Calculated properties

| Compound | Space group | Method | Remark | Mixing enthalpy with respect to P4̄m2 Sr₂Pd₃ZnGa₄ and P4̄m2 Sr₂Pd₃ZnAl₄ [meV per atom] |
|---|---|---|---|---|
| orthorhombic Ga₂Al₂ZnPd₃Sr₂ | I2₁2₁2₁, #24 | BEEF-vdW | doubtful: it includes the strain energy of another functional's geometry | 1.403 |